First-principles data

a-In–Ga–Zn–O with cation ratio In:Ga:Zn = 1:1:4, In atom (bonded to 4 O; 3.52 Å from the defect) at an O vacancy (charge 0; the missing O was bonded to 1 In, 1 Ga and 1 Zn; nearest metals Ga at 1.4 Å, In at 1.8 Å, Zn at 2.5 Å, In at 3.5 Å and In at 3.5 Å) | r2SCAN (remark: such values missed their lab check, which had only other elements; a learned potential made the glass) | quadrupole coupling constant C_Q of ¹¹⁵In 281 MHz | asymmetry parameter η of the electric field gradient tensor 0.21
gas-phase dissociation Zr(NCO)(OMe)3 → Zr(OMe)3 + NCO | r2SCAN-D4//ωB97X-D3(BJ) (remark: not checked against measurements) | bond cleavage energy at 0 K 5.10 eV
adsorbed F on the H-saturated Si(111) surface, one H per surface Si atom, at an adsorbate coverage of 0.87 per square nanometre | rev-vdW-DF2//r2SCAN+rVV10 (remark: not checked against measurements; a bond of the surface opens) | adsorption energy (negative if bound) -3.51 eV | adsorption energy referenced to half a gas-phase F2 molecule -2.33 eV
an O vacancy with added N near the interface of amorphous HfO2 on amorphous InGaZn4O7, 1.8 Å into the amorphous InGaZn4O7 from interface 1 | r2SCAN (remark: one site in one model; a metastable level in HSE06; the glass itself may hold the carrier; the same calculation in HSE06 missed its lab check) | (0/-1) charge transition level above the a-InGaZn4O7 VBM 1.22 eV
SiO2(101) (α-cristobalite, 4.9 Cl nm⁻²), O atom (bonded to Si and Cl of the surface) of reacted atomic O (turned into ClO (with Cl from the slab, on Si)), surface concentration Γ = 0.61 nm⁻² | PBEsol ΔSCF on r2SCAN+rVV10 geometries (remark: its lab check passed, but had no case like this; other products may be lower; less sure, as electrons probably drifted into a level that the hole pulls down) | O 1s core-electron binding energy (CEBE) from the adsorbate-free substrate's vacuum level on a scale anchored to one measured line 539.29 eV | binding energy offset of the oxygen 1s photoemission peak from the substrate's own peak 0.88 eV
the aqueous cleavage of the Si-O bond of SiF3-OSiH3 (a cluster model of SiO2) by HO2⁻ (keeping its O-O bond), 3 further explicit waters, etchant at 1 mol/L, associative path | PBE0-D3(BJ)/SMD//B3LYP-D4 (remark: this method missed its lab check) | Gibbs energy ΔG of the 3-fold H-transfer transition state TS4 referenced to the separate reactants at 25 °C -6.4 kJ mol⁻¹ | ΔG(INT4) vs. separated reactants (adduct, 25 °C) -16.7 kJ mol⁻¹ | Gibbs free energy of the product complex relative to the separated reactants at 25 °C -41.7 kJ mol⁻¹
elementary step RhO(CH2CHCH2)* + * → RhO* + CH2CHCH2* on Rh(111) | r2SCAN+rVV10//rev-vdW-DF2 (remark: this method puts whole depositions too far uphill; the slab's lower magnetic state isn't used) | energy change of the surface reaction, each species adsorbed on its own 0.37 eV
polar orthorhombic (Pca21) Hf0.5Zr0.5O2 with Mg on 3.12% of the cation sites and compensating vacancies on 1.56% of the O sites, (111) film at -1% biaxial strain, one quasi-random Zr16Hf15MgO63 cell, uniform polarization reversal through the tetragonal structure | LDA (remark: not checked against measurements) | ΔE_sw (switching barrier) 45.3 meV per formula unit | energy difference between the reversed and initial states at fixed dopant positions 11.6 meV per formula unit | P_s along c (ΔP/2) 53.6 μC cm⁻²
a-InZnO (In:Zn = 1:1), O atom (bonded to 3 In and 1 Zn; 2.04 Å from the defect) at interstitial H (charge -1; as a hydroxyl; nearest metals In at 2.6 Å, In at 2.6 Å, Zn at 2.7 Å, In at 2.7 Å and Zn at 2.7 Å) | HSE06 on r2SCAN geometries (remark: such values missed their lab check; a learned potential made the glass; the structure isn't a minimum in HSE06; it may ionize in a larger cell; metals trap two of the electrons, and in HSE06 such forms are almost never as stable as charge +1; includes a lasting rearrangement of the glass) | C_Q(¹⁷O) 4.66 MHz
the intermediate in the aqueous oxidation of the Si-Si bond of Si(SiH3)(NH2)(OH)-SiH3 (a cluster model of silicon with nitrogen) by peracetic acid, 3 further explicit waters, etchant at 1 mol/L, multistep oxidation; at this point: adduct | ωB97M-V/SMD//B3LYP-D4 | WBI of the Si–Si bond to the leaving group 0.91 | charge of the central Si in Knizia's intrinsic atomic orbital scheme 1.02 e | IAO partial charge of the leaving silicon atom 0.31 e
Si-N bond scission by aqueous NH3 in Si(OH)3-N(SiH3)2 (a model cluster for Si3N4), microsolvated by 3 extra waters, 1 mol/L etchant, associative route | ωB97M-V/SMD//B3LYP-D4 (remark: this method missed its lab check; ωB97M-V's Si-N barriers are far below those from measured etch rates) | ΔE‡_elec(gas) contribution to ΔG‡ (25 °C) 15.3 kJ mol⁻¹ | solvation contribution to the Gibbs free energy of activation (implicit solvent, 25 °C) 26.9 kJ mol⁻¹ | ΔZPE‡ at 25 °C 12.0 kJ mol⁻¹ | thermal enthalpy term ΔH‡_therm of the Gibbs energy of activation at 25 °C -3.6 kJ mol⁻¹ | ΔG‡ − ΔH‡ at 25 °C (entropic term, −TΔS‡) 61.4 kJ mol⁻¹
Si–N bond scission in aqueous Si(OH)3-N(CH3)2, a molecular model of SiCN, by H2O with the aid of H3PO4, microsolvated by 3 extra waters, 1 mol/L etchant, associative route | LC-ωPBE-D3(BJ)/SMD//B3LYP-D4 (remark: this method missed its lab check) | Gibbs energy change ΔG for forming the prereaction complex from the separated reactants at 25 °C -24.0 kJ mol⁻¹ | G_rel of the 1st TS (forming Si–O bond, 25 °C, zero at separated reactants) -6.0 kJ mol⁻¹ | free-energy difference at 25 °C (first intermediate, an adduct, minus separated reactants) -13.1 kJ mol⁻¹ | relative free energy at 25 °C of the adduct formed as the second intermediate, with the sum of the isolated reactants set to zero -17.7 kJ mol⁻¹ | Gibbs free energy of TS3 (Si-N bond cleavage and H transfer) relative to the separated reactants at 25 °C -0.5 kJ mol⁻¹ | Gibbs free energy of the product complex relative to the separated reactants at 25 °C -100.8 kJ mol⁻¹